Ti2SiGe (Pmmm) | TPSS (remark: doubtful: it includes the strain energy of another functional's geometry) | formation energy: -0.55 eV/atom
orthorhombic Mg2Ca2AsSe2Cl (Imm2) | WC (remark: doubtful: it includes the strain energy of another functional's geometry) | formation energy: -1.49 eV/atom
rhombohedral Mg4BeS4Te (R3m) | HSE06 | formation energy: -1.25 eV/atom
AsGaO2S (P4mm) | HSE06 | formation energy: -0.95 eV/atom
trigonal TiW3NbC5 (P3m1) | r2SCAN | formation energy: -0.24 eV/atom
Zr2PdCu3In2 (P-4m2) | HSE06 (remark: doubtful: it includes the strain energy of another functional's geometry) | formation energy: -0.47 eV/atom
trigonal Ga3Pb3Ge2SbO14 (P321) | TPSS (remark: doubtful: it includes the strain energy of another functional's geometry) | formation energy: -1.63 eV/atom
BaAgAuF6 (C2) | SevenNet-0 (machine-learned potential) | formation energy: -1.98 eV/atom
tetragonal Ga4Mg4PN3 (I4mm) | BEEF-vdW | formation energy: -0.33 eV/atom
tetragonal Al4CuPt2 (P4/mmm) | HSE06 (remark: doubtful: it includes the strain energy of another functional's geometry) | formation energy: -0.88 eV/atom
nitratine (NaNO3) (R-3c) | MACE-MPA-0 (machine-learned potential) | formation energy: -1.12 eV/atom [measured: formation enthalpy -111.71 kcal/mol (298 K)]
cubic AlLiC (F-43m) | RPA@r2SCAN | formation energy: -0.27 eV/atom
tetragonal CuTiHf (P4/nmm) | r2SCAN+SOC | formation energy: -0.13 eV/atom
tetragonal CaCs2H4 (I4/mmm) | WC | formation energy: -0.53 eV/atom
Pt3Ag2Cu (P-3m1) | r2SCAN+SOC | formation energy: -0.09 eV/atom
tetragonal Al3AgSc4 (I4/mmm) | r2SCAN | formation energy: -0.44 eV/atom
orthorhombic VW2Si2Ge (Cmmm) | optPBE-vdW | formation energy: 0.21 eV/atom
trigonal PtCsRbC2 (P3m1) | rSCAN | formation energy: -0.17 eV/atom
tetragonal Mg2GeSiN4 (I-4) | PBEsol | formation energy: -0.98 eV/atom
trigonal AlGa2N2Sb (P3m1) | HSE06 | formation energy: -0.41 eV/atom
tetragonal Ca2SrNP (P4/mmm) | WC | formation energy: -1.00 eV/atom
orthorhombic V2NbSi6 (C222) | r2SCAN | formation energy: -0.46 eV/atom
AlSb (Pa-3) | r2SCAN | formation energy: -0.14 eV/atom [measured: AlSb (zincblende, F-43m): formation enthalpy -50.2 kJ/mol (300 K)]
trigonal BiRuLaO6 (P312) | MACE-MPA-0 (machine-learned potential) | formation energy: -1.84 eV/atom
tetragonal ZnCa4 (I4/mmm) | MS-PBEl (remark: doubtful: it includes the strain energy of another functional's geometry) | formation energy: -0.05 eV/atom
Cd2ScPd2 (C2/m) | LDA | formation energy: -0.61 eV/atom
Mo3S5Se (Cm) | rVV10 | formation energy: -0.71 eV/atom
orthorhombic Sr3BaH4N4 (Imm2) | HSE06 | formation energy: -0.67 eV/atom
trigonal Sr5CaAs4 (P-3m1) | LAK (remark: doubtful: it includes the strain energy of another functional's geometry) | formation energy: -1.19 eV/atom
tetragonal AlCaSr (P4/nmm) | AM05 | formation energy: -0.02 eV/atom
monoclinic AuKBaF6 (C2) | SevenNet-0 (machine-learned potential) | formation energy: -2.34 eV/atom
VNb2CN2 (Amm2) | LAK (remark: doubtful: it includes the strain energy of another functional's geometry) | formation energy: -0.87 eV/atom